Calculated properties

Ge1 Li2 O3 in Cmc2_1; r²SCAN (remark: signs depend on the cell's orientation); piezoelectric stress constant (e15): -0.16 C/m²; piezoelectric stress constant (e24): -0.22 C/m²; piezoelectric stress constant (e31): -0.27 C/m²; piezoelectric stress constant (e32): -0.39 C/m²; piezoelectric stress constant (e33): 1.09 C/m²
Bi2 Ca2 Mg1 in Cmc2_1; r2SCAN+rVV10 and r2SCAN (remark: signs depend on the cell's orientation); piezoelectric stress constant (e15): -0.02 C/m²; piezoelectric stress constant (e24): -0.15 C/m²; piezoelectric stress constant (e31): 0.18 C/m²; piezoelectric stress constant (e32): -0.61 C/m²; piezoelectric stress constant (e33): 0.97 C/m²
Ba3 O5 Si1 in P-43m; r²SCAN (remark: signs depend on the cell's orientation); piezoelectric stress constant (e14): 0.73 C/m²
H12 Li4 N6 Zn1 in C222_1; r²SCAN (remark: signs depend on the cell's orientation); piezoelectric stress constant (e14): -0.02 C/m²; piezoelectric stress constant (e25): 0.03 C/m²; piezoelectric stress constant (e36): 0.00 C/m²
melilite-type Ca2CoSi2O7; r2SCAN+U and HSE06 (remark: signs depend on the cell's orientation); piezoelectric stress constant (e14): 0.17 C/m²; piezoelectric stress constant (e36): -0.11 C/m²
B1 Cu1 Hg2 S4 in I-4; r²SCAN (remark: signs depend on the cell's orientation); piezoelectric stress constant (e14): -0.61 C/m²; piezoelectric stress constant (e15): -0.01 C/m²; piezoelectric stress constant (e31): -0.13 C/m²; piezoelectric stress constant (e36): 0.22 C/m²
Ba3 Mg1 Nb1 O9 Ta1 in P3m1; r²SCAN (remark: signs depend on the cell's orientation); piezoelectric stress constant (e15): 0.31 C/m²; piezoelectric stress constant (e22): 0.25 C/m²; piezoelectric stress constant (e31): 0.19 C/m²; piezoelectric stress constant (e33): 0.19 C/m²
Ca2 La1 N4 Ta1 in Pmn2_1; r²SCAN (remark: signs depend on the cell's orientation); piezoelectric stress constant (e15): -0.21 C/m²; piezoelectric stress constant (e24): -0.21 C/m²; piezoelectric stress constant (e31): -0.59 C/m²; piezoelectric stress constant (e32): -0.58 C/m²; piezoelectric stress constant (e33): 1.89 C/m²